Cr-Mn-Ni compound CrMnNi$_2$ [I4/mmm, #139] by r²SCAN -> EFG tensor eigenvalue V$_{zz}$ for Cr 0.06 ×10²¹ V/m², electric field gradient asymmetry η at the chromium nucleus 0.00, magnitude of the Cr quadrupole coupling constant 0.206 MHz, highest nuclear quadrupole resonance frequency of chromium 0.103 MHz, EFG tensor eigenvalue V$_{zz}$ for Mn -1.05 ×10²¹ V/m², electric field gradient asymmetry η at the manganese nucleus 0.00
Fe2Pd8Te [C2/m] by r²SCAN -> ρλ figure of merit along the worst transport axis 18.7 ×10⁻¹⁶ Ω m², degree of transport spin polarisation 44 %
Ti4GaC3 [P63/mmc] by r²SCAN -> DOS at the Fermi level 0.22 per eV per atom
Mn-Ni compound MnNi$_4$ [Immm, #71] by r²SCAN -> ρλ figure of merit along the worst transport axis 13.7 ×10⁻¹⁶ Ω m², degree of transport spin polarisation 61 %
Fe-Ni-Ir compound Fe$_2$Ni$_5$Ir$_2$ [C2/m, #12] by r²SCAN -> ħω_p 4.43 eV, rms band velocity at the Fermi level 3.22 ×10⁵ m/s, ρλ 9.78 ×10⁻¹⁶ Ω m², lowest free-carrier plasma energy 3.16 eV, max. plasma freq. 5.54 eV, electrical resistivity times electron mean free path (ρ·λ) for transport along the best axis 5.84 ×10⁻¹⁶ Ω m²
Th(CO3)2 [C2/c] by r2SCAN shifted to the HSE06 gap -> refractive index (589 nm, 3° from c) 1.71, n (E ∥ b, λ = 589 nm) 1.80, refractive index at 589 nm nearly normal to the bc plane 1.86
C12H8ClNO5S [P-1] by r2SCAN+rVV10 -> atomic volume 10.8 Å³/atom
BBaCuLaO$_5$ [P4bm, #100] by r²SCAN -> m$_h$ (∥ ab) 0.41 m_e